the aqueous cleavage of the Ga-N bond of Ga(OH)2(H2O)-NH2 (a cluster model of GaN) by acid hydrolysis with H3O⁺, 3 further explicit waters, etchant at 1 mol/L, hydrolysis by r²SCAN-D4/SMD//B3LYP-D4 (remark: this method missed its lab check; the metal has fewer neighbors than in many solids, so may react far more easily than its film; the metal may hold too few waters; ωB97M-V's barriers on metals are below measured ones) -> maximum Gibbs energy rise from the reactants or any minimum to a later transition state at 25 °C 40.6 kJ mol⁻¹, common logarithm of the transition-state theory (TST) rate per bond per second in 1 molar etchant at 25 °C 5.7
α-GaN, substitutional Ir impurity at the Ga site by HSE06 -> max. stable charge state q 2 e, lowest charge state that is stable -1 e
adsorbed atomic Zr on Al/Zr-terminated Al₃Zr(100) (L1_2 structure), most stable bulk-truncated termination by r²SCAN (remark: this method missed its lab check on pure metals' adatoms; may include the magnetism of the slab's underside; no saddle was resolved above the path's highest minimum; the saddle point is unconfirmed; uses lower magnetic states in which it wasn't relaxed) -> activation energy for migration 0.48 eV, E_f + E_m, stoichiometric, 300 °C 3.39 eV
Ru(0001) surface with a 1/4 ML p(2×2) oxygen adlayer in hcp hollow sites, C atom (bonded to 3 H and Si; one of 3 alike) of intact adsorbed SiHMe3, at a coverage of 0.99/nm² by r²SCAN ΔSCF on r²SCAN+rVV10 geometries (remark: its lab check passed, but had no case like this; at best metastable, as a reacted form is lower) -> E_B(C 1s) (E_F = 0, calibrated to one experimental line) 284.13 eV
Si₃N₄, knocked-on nitrogen atom, one simulation in a 182-atom β-Si₃N₄ cell at 0 K, 17.2 eV transferred to an atom outside the threefold axes with 3 bonds to Si, momentum tilted approx. 3° from [1̄010] and 55° from the direction of a bonded neighbour, N atom at forward distance 4.1 Å and lateral offset 0.5 Å by r²SCAN molecular dynamics -> instantaneous KE of the primary recoil (t = 2.96 fs) 15.38 eV, instantaneous KE of the primary recoil (t = 3.73 fs) 14.51 eV, instantaneous KE of the primary recoil (t = 5.35 fs) 12.79 eV, instantaneous KE of the primary recoil (t = 7.97 fs) 10.64 eV, instantaneous KE of the primary recoil (t = 11.92 fs) 7.44 eV, instantaneous KE of the primary recoil (t = 18.21 fs) 4.01 eV
non-crystalline SiO₂ carrying 4.1 OH per nm² of surface, surface O atom (bonded to Si, and to Hf of the adsorbate; 0.5 Å below the adsorbate-free surface's top heavy atom; one of 3 alike) beside the adsorbed product of the step O-H* + (O)2HfCl2* → (O)3HfCl* + HCl (earlier: HfCl4 binds at O-H and loses Cl as HCl, then the grafted group loses Cl as HCl to another O-H), at a coverage of 0.69/nm² by HSE06 ΔSCF on r²SCAN+rVV10 geometries (remark: its lab check passed, but had no case like this; one small patch, and a learned potential made the glass; the surface is metastable, as it has a lower form; the product may have lower forms) -> oxygen 1s ionisation energy referred to the adsorbate-free surface's vacuum level after calibration against a single measured line 537.44 eV, ΔBE(O 1s) vs. the substrate peak -0.73 eV
NiCl2(10-14), reaction Ni* + 2 Cl* + CH3CN(g) → Ni vacancy + NiCl2(CH3CN)(g) at a top Ni atom (originally bonded to 5 Cl), 1.44 nm² cell by r²SCAN+rVV10 (remark: not checked against measurements) -> overall reaction energy, normalised to the number of atoms removed 2.40 eV
amorphous InGaZnO4 (cooled at 3 K/ps), O atom (bonded to 2 Ga and 2 Zn; 3.39 Å from the defect) at an O vacancy holding one H (charge +1; as H on metal; the missing O was bonded to 2 In and 1 Ga; nearest metals Ga at 1.8 Å, In at 2.0 Å, In at 2.4 Å, Zn at 3.2 Å and Zn at 3.3 Å) by LAK on r²SCAN geometries (remark: such values missed their lab check; a learned potential made the glass) -> electric quadrupole coupling constant C_Q of the O-17 nucleus 3.05 MHz
reaction HiPr-amd* → iPr-amd* + H* on Al/Co-terminated CoAl(110), HiPr-amd: N,N'-diisopropylacetamidine, iPr-amd: N,N'-diisopropylacetamidinate by r²SCAN+rVV10//rev-vdW-DF2 (remark: the same calculation in rev-vdW-DF2 missed its lab check; the program warned about an electronic state; the slab's lower magnetic state isn't used) -> forward barrier E_a,fwd, referenced to the adsorbed reactant 0.69 eV
isolated neutral V–Te atom pair, lowest-energy state found, with respect to the isolated atoms by scalar-relativistic LDA (remark: not checked against measurements) -> pair interaction energy at an interatomic distance of 0.7 Å 618.8 eV, pair interaction energy at an interatomic distance of 0.8 Å 386.0 eV, pair interaction energy at an interatomic distance of 0.9 Å 252.5 eV, pair interaction energy at an interatomic distance of 1 Å 167.1 eV, pair interaction energy at an interatomic distance of 1.1 Å 109.9 eV, pair interaction energy at an interatomic distance of 1.2 Å 71.19 eV
slab model of the orthorhombic Pca21 ZrO₂ (010) surface (free-standing, 6 cation layers), polar axis along c, 2 HCl adsorbed on each surface per 27 Å² cell by HSE06 on r²SCAN+rVV10 geometries (remark: not checked against measurements; sensitive to the arrangement of H; the k-mesh can miss a band edge) -> IP (average of both sides) 8.68 eV, mean of the top- and bottom-surface EAs 3.99 eV, calculated bandgap (counting any surface states) 4.68 eV
the gas-phase oxidative addition RhCp + CH3CH2I → Rh(C2H5)CpI by PW6B95-D3(BJ)//ωB97X-D3(BJ) (remark: the same calculation in ωB97M-V missed its lab check on transition metals' reaction enthalpies) -> 298 K reaction enthalpy -249.7 kJ mol⁻¹
the aqueous cleavage of the Si-Si bond of Si(SiH3)F2-SiH3 (a cluster model of silicon) by NH3, 3 further explicit waters, etchant at 1 mol/L, associative path by LC-ωPBE-D3(BJ)/SMD//B3LYP-D4 (remark: this method missed its lab check; the change with temperature is unreliable) -> common logarithm of the transition-state theory (TST) rate per bond per second in 1 molar etchant at 80 °C -5.2
Ta(NH₂)F₃ on N-terminated ε-TaN(101̄1) by r²SCAN+rVV10//rev-vdW-DF2 (remark: the same calculation in rev-vdW-DF2 missed its lab check) -> reaction energy to form it from solid tantalum and gaseous HF, NH₃ and H₂ -7.84 eV
a shorted capacitor of wurtzite AlN (0001) between C-ended TaC(111) electrodes, 8 cation planes thick, rock-salt TaC strained to fit the film, abrupt single-domain model by self-consistent HSE06 on r²SCAN+rVV10 geometries (remark: the same calculation in HSE06 missed its lab check; a hybrid is unreliable in the metal) -> electron injection barrier at the electrode from which the polarization points away 2.00 eV, n-type Schottky barrier with polarisation pointing towards the interface 3.68 eV, Schottky barrier for holes Φ_Bp (P away from the contact) 3.71 eV, Schottky barrier for holes Φ_Bp (P toward the contact) 2.03 eV
gas-phase reaction Ru(tmm)(CO)2 + HOSiH2OSiH2OH → RuH(OSiH2OSiH2OH)(tmm)(CO)2, second reactant: a molecular model of a pair of neighbouring silanols; surface modeled: silica; tmm: trimethylenemethane by PW6B95-D3(BJ)//ωB97X-D3(BJ) (remark: not checked against measurements; the pair has a much lower bound form, so the molecule may stay on the site instead; the new group bends back onto the metal, which a surface may not allow; a species has a lower, rearranged form; a species is a high-lying triplet, not what would really form) -> 298 K reaction enthalpy 123.4 kJ mol⁻¹